Computed values

compound & system & method & remark & A$_{iso}$(⁷⁵As) [MHz] & axial hyperfine interaction parameter b for ⁷⁵As (where A∥ = a + 2b) [MHz] \\
\hline
zinc blende GaAs & vacancy–silicon defect pair (VAs–SiAs), charge -1, spin 1/2, about C1 symmetry, nucleus: As with 4 Ga at 2.45 to 2.49 Å, 2.49 Å from the atom with the most spin & PBEsol on HSE06 geometries & this charge is never the stable one; the isotropic part lacks core polarization; in a test radical the isotropic part was over 25% off the all-electron value & 114 & 15.0 \\